We ran HSE06-D3(BJ) on r2SCAN+rVV10 geometries on a bilayer of α-In2Se3 (fourfold side down) on α-In2Se3 (fourfold side up) in AcBbA AbBcA stacking (out-of-plane pressure of 8 GPa, stacking labeled bottom to top, anions in uppercase) (remark: not checked against measurements; a layer's own planes slip at some shifts, so it may keep its form only by symmetry; the stacking is a saddle in r2SCAN+rVV10 once the layers' own planes may shear; sensitive to the layer spacing, which this method didn't relax) and found that its energy (enthalpy) relative to AcBbA BcCaB stacking is 695.00 meV per unit cell.